First-principles data

r²SCAN run on Sm₂Mn₁₂P₇ [P6̄] finished: E_form = -0.75 eV atom⁻¹
revTPSS run on MnNi4 [Cmmm] finished: E_form = -0.10 eV atom⁻¹
PBEsol run on Pa₁₅GeN₁₆ [Im3̄m] finished: E_form = -1.59 eV atom⁻¹
r2SCANh run on Ag₁₆Ga₇Al₈VS₃₂ [I4̄] finished: E_form = -0.82 eV atom⁻¹
r2SCAN+rVV10 run on SbSi₄Te₅ [Immm] finished: E_form = 0.24 eV atom⁻¹
r²SCAN run on SrGa₁₂O₁₉ [P6₃/mmc] finished: E_form = -2.17 eV atom⁻¹
r²SCAN run on ScFeGe [P-62m] finished: E_form = -0.57 eV atom⁻¹
PBEsol run on Y₄C₅ [Pbam] finished: E_form = -0.37 eV atom⁻¹
r²SCAN run on Er₂PbC [P6₃/mmc] finished: E_form = -0.70 eV atom⁻¹
optB86b-vdW run on Hf₂AsTe₂ [R3̄m] finished: E_form = -0.92 eV atom⁻¹
r2SCAN+rVV10 run on Ba2ZnGe2O7 [P-421m] finished: E_form = -2.42 eV atom⁻¹
r²SCAN run on Ca₂₄AuHf₃O₃₂ [P4/mmm] finished: E_form = -3.16 eV atom⁻¹